Computed values

Compound; Space group; Case; Method; Result
ordered LiCl0.5Br0.5; I-42d, #122; -; MS-PBEl; "calculated widest band gap in the vicinity of the Fermi level 6.292 eV; calculated HOMO-LUMO energy gap ΔEHL 6.292 eV"
RbBe2F5; C2, #5; neutral H interstitial defect, 32-atom cell; HSE06 hybrid DFT; "calculated widest band gap in the vicinity of the Fermi level 6.169 eV; calculated HOMO-LUMO energy gap ΔEHL 6.169 eV; net spin magnetic moment per cell 1 Bohr magnetons"
Ca2GeS4; P21; N substituting for S (site 3 of 4), 1 in 16; evGW@r2SCAN; "calculated widest band gap in the vicinity of the Fermi level 3.173 eV; calculated HOMO-LUMO energy gap ΔEHL 3.173 eV"
ordered Cd0.4Hg0.6S0.2Te0.8; Cm, #8; neutral Cd antisite on the Hg site (site 2 of 3), 30-atom cell; HSE06 hybrid DFT; "calculated widest band gap in the vicinity of the Fermi level 0.320 eV; calculated HOMO-LUMO energy gap ΔEHL 0.320 eV"